Computed values

We ran PBEsol+D3 on an Al_Zn center in magnesium zinc sulfide (Mg2ZnS3) in P-3m1 (1 in 4) (remark: doubtful) and found that its cell spin magnetic moment is 0.329 Bohr magnetons and its maximum site-projected spin moment is 0.050 Bohr magnetons. When a N_O center (site 6 of 6) in indium gallium oxide (InGa3O6) in Cm (1 in 18) is calculated with r²SCAN, the cell spin magnetic moment is 1 Bohr magnetons and the maximum site-projected spin moment is 0.657 Bohr magnetons. We ran SCAN on a P_C center (site 3 of 5) in SnSi4C5 in P3m1 (1 in 15) (remark: doubtful) and found that its cell spin magnetic moment is 0.112 Bohr magnetons and its maximum site-projected spin moment is 0.005 Bohr magnetons. When Zn substituting for In in InGa2AlO6 in R3 (1 in 4) is calculated with PBE, the cell spin magnetic moment is 0.990 Bohr magnetons and the maximum site-projected spin moment is 0.077 Bohr magnetons. We ran PBE on a neutral Va_Sc center in Sc2Ge2Te5 in P-3m1 (36-atom cell) (remark: doubtful: the moment doesn't fit the electron count, so bands are partly filled on this k-mesh) and found that its cell spin magnetic moment is 0.778 Bohr magnetons and its maximum site-projected spin moment is 0.186 Bohr magnetons. We ran PBEsol on a neutral Va_Cu center in 2H-copper indium oxide in P6_3/mmc (32-atom cell) (remark: doubtful) and found that its cell spin magnetic moment is 1.001 Bohr magnetons. We ran PBE on a S_Cl center in chlorargyrite (silver monochloride) (12.5% S) (remark: doubtful: the moment doesn't fit the electron count, so bands are partly filled on this k-mesh) and found that its cell spin magnetic moment is 0.825 Bohr magnetons and its maximum site-projected spin moment is 0.147 Bohr magnetons. We ran PBEsol+U on a P_O center in ilmenite-type magnesium titanium trioxide (8.33% P) and found that its cell spin magnetic moment is 0.999 Bohr magnetons and its maximum site-projected spin moment is 0.346 Bohr magnetons. When a neutral Zr vacancy in HfTiZr2O8 in I-42m (24-atom cell) is calculated with PBEsol, the cell spin magnetic moment is 4 Bohr magnetons and the maximum site-projected spin moment is 0.428 Bohr magnetons. When a F_O center (2-fold site) in K2NiF4-type barium orthoplumbate (25% F) is calculated with LDA (remark: doubtful), the cell spin magnetic moment is 0.000 Bohr magnetons and the maximum site-projected spin moment is 0.000 Bohr magnetons. When Ni substituting for Cu in CuAu-ordered CuInS2 in P-4m2 (1 in 8) is calculated with PBEsol, the cell spin magnetic moment is 1.048 Bohr magnetons and the maximum site-projected spin moment is 0.604 Bohr magnetons. When a N_O center (next to 2 Hf) in hafnium zirconate (HfZrO4) in P-4m2 (under -1% of biaxial strain in the (001) plane, 12.5% N) is calculated with PBE, the cell spin magnetic moment is 1 Bohr magnetons and the maximum site-projected spin moment is 0.436 Bohr magnetons. We ran PBE+D3 on a neutral As vacancy (site 2 of 5) in Ga3Al3As5Sb in P3m1 (36-atom cell) (remark: doubtful: the moment doesn't fit the electron count, so bands are partly filled on this k-mesh) and found that its cell spin magnetic moment is 0.873 Bohr magnetons and its maximum site-projected spin moment is 0.212 Bohr magnetons. We ran PBE on a neutral C_i center in SnSi5C6 in C2 (36-atom cell) and found that its cell spin magnetic moment is 2.002 Bohr magnetons and its maximum site-projected spin moment is 0.260 Bohr magnetons. When a N_O center (site 5 of 5) in silicon(IV) oxide (SiO2) in C2 (6.25% N) is calculated with PBEsol, the cell spin magnetic moment is 1 Bohr magnetons and the maximum site-projected spin moment is 0.501 Bohr magnetons. When a Cu_Mg center in ilmenite magnesium metastannate (1 in 8) is calculated with PBEsol, the cell spin magnetic moment is 1 Bohr magnetons and the maximum site-projected spin moment is 0.628 Bohr magnetons. We ran PBE on a Nb_Ge center (site 1 of 2) in Ge3Si3N8 in C2 (1 in 6) and found that its cell spin magnetic moment is 0.999 Bohr magnetons and its maximum site-projected spin moment is 0.644 Bohr magnetons. When S substituting for Cl in K2PtCl4 in P4/mmm (1 in 16) is calculated with PBEsol, the cell spin magnetic moment is 1 Bohr magnetons and the maximum site-projected spin moment is 0.328 Bohr magnetons. We ran LDA on a neutral Ti-on-In antisite in InTiF4 in P-43m (24-atom cell) and found that its cell spin magnetic moment is 7 Bohr magnetons and its maximum site-projected spin moment is 1.632 Bohr magnetons. When a neutral Va_Al center (site 1 of 3) in indium aluminum oxide (InAl3O6) in R3 (40-atom cell) is calculated with PBEsol, the cell spin magnetic moment is 3 Bohr magnetons and the maximum site-projected spin moment is 0.334 Bohr magnetons. We ran PBE on a neutral P vacancy in K4ZnP2 in R-3m (28-atom cell) (remark: doubtful: the moment doesn't fit the electron count, so bands are partly filled on this k-mesh) and found that its cell spin magnetic moment is 0.750 Bohr magnetons and its maximum site-projected spin moment is 0.018 Bohr magnetons. When a N_C center (next to 1 Al and 3 V) in aluminum vanadium carbide (AlVC2) in P6_3mc (6.25% N) is calculated with PBEsol+U (remark: doubtful), the cell spin magnetic moment is 0.250 Bohr magnetons and the maximum site-projected spin moment is 0.104 Bohr magnetons. We ran PBEsol on a Zn_Cu center in cesium copper niobium selenide (Cs2CuNbSe4) in Fddd (25% Zn) and found that its cell spin magnetic moment is 1 Bohr magnetons and its maximum site-projected spin moment is 0.271 Bohr magnetons. When Al substituting for Ge in GeSi11 in P3m1 (1 in 4) is calculated with PBE (remark: doubtful: the moment doesn't fit the electron count, so bands are partly filled on this k-mesh), the cell spin magnetic moment is 0.555 Bohr magnetons and the maximum site-projected spin moment is 0.088 Bohr magnetons. When a neutral Va_Ge center in rutile germanium(IV) oxide in P4_2/mnm (24-atom cell) is calculated with PW91 (remark: doubtful: the moment doesn't fit the electron count, so bands are partly filled on this k-mesh), the cell spin magnetic moment is 3.705 Bohr magnetons and the maximum site-projected spin moment is 0.361 Bohr magnetons. We ran mBJ on a Zn_Li center in cesium lithium chloride (CsLi2Cl3) in Cmcm (1 in 8) and found that its cell spin magnetic moment is 1 Bohr magnetons and its maximum site-projected spin moment is 0.344 Bohr magnetons. When a neutral Va_Ca center in calcium strontium fluoride (CaSrF4) in R-3m (24-atom cell) is calculated with PBE, the cell spin magnetic moment is 2 Bohr magnetons and the maximum site-projected spin moment is 0.154 Bohr magnetons. We ran PBEsol on an In_Hf center (site 1 of 2) in hafnium zirconium titanium oxide (Hf2ZrTiO8) in Pm (1 in 4) and found that its cell spin magnetic moment is 1 Bohr magnetons and its maximum site-projected spin moment is 0.202 Bohr magnetons. When a neutral C vacancy (site 4 of 6) in SnSiC2 in P3m1 (36-atom cell) is calculated with PBEsol (remark: doubtful), the cell spin magnetic moment is 0.110 Bohr magnetons and the maximum site-projected spin moment is 0.007 Bohr magnetons. When a Fe_Mo center in WMoSSe3 in Pmn2_1 (1 in 4) is calculated with vdW-DF-cx, the cell spin magnetic moment is 2 Bohr magnetons and the maximum site-projected spin moment is 2.098 Bohr magnetons. We ran PBEsol on a neutral N_i center in beta-trigermanium tetranitride in P6_3/m (28-atom cell) and found that its cell spin magnetic moment is 1 Bohr magnetons and its maximum site-projected spin moment is 0.170 Bohr magnetons. When a neutral Sc_i center in indium scandium oxide (InScO3) in P6_3/mmc (30-atom cell) is calculated with PBE (remark: doubtful), the cell spin magnetic moment is 0.450 Bohr magnetons and the maximum site-projected spin moment is 0.046 Bohr magnetons.